Simulation summary

| Formula | Case | Method | Remark | Infrared intensity per cell for polarization perpendicular to the surface [km/mol] |
|---|---|---|---|---|
| Si(001)-2×1 with adsorbed H on all spectator sites | band of the bend of SiH bonded to Cl and two Si (the higher in wavenumber of 2 such; one mode per cell) at the reacting site before the step Cl* + H* → HCl(g) (with one atom from each of two neighbouring top atoms that aren't dimerised (SiH-Cl and SiH-H); each site atom also has an outer H), 2.4 nm² surface cell | rev-vdW-DF2 | not checked against measurements | 15 |
| (0001) face of beta-Si3N4 carrying 6.0 NH2 sites and 6.0 NH sites per nm² | band of the symmetric N-H stretch of weakly hydrogen-bonded NH2 bonded to Si (one mode per cell) at the reacting site after the step N-H* + SiMe2(NMe2)2 → N-SiMe2(NMe2)* + HNMe2, 1.5 nm² surface cell | rev-vdW-DF2 | not checked against measurements; the product may have lower forms | 34 |
| otherwise H-covered Ge(110) | band of the antisymmetric Si-H stretch of SiH3 bonded to Ge (one mode per cell) at the reacting site before the step SiH3* → SiH* + H2(g) (at two bonded surface atoms (Ge-SiH3 and Ge-H)), 1.4 nm² cell | DFT-PBEsol | not checked against measurements | 0.0 |
| alpha-cristobalite SiO2 (101) surface carrying 4.9 × 10¹⁴ single silanols/cm² | band of the bend of OH bonded to Hf and Si (one mode per cell) at the reacting site after the step Hf-O-H* + HfCl4 → Hf-O-HfCl3* + HCl (earlier: HfCl4 binds at O-H and loses Cl as HCl, then H2O replaces the grafted group's Cl with OH, releasing HCl (three times)), 1.6 nm² surface cell | DFT-PBEsol | not checked against measurements; the product may have lower forms | 220 |
| hydroxylated α-Al2O3(0001) (15.3 bridging OH/nm²) | band of the bend of OH bonded to two Al (the highest in wavenumber of 3 such; one mode per cell) at the reacting site before the step O-H* + SiMe2(NMe2)2 → O-SiMe2(NMe2)* + HNMe2, 1.4 nm² surface cell | r2SCAN+rVV10 | not checked against measurements | 2.7 |
| AlN(10-10), with one F on each top Al and one H on each top N | band of the bend of NH bonded to three Al (12 modes per cell), 0.9 nm² surface cell | DFT-PBEsol | not checked against measurements | 30 |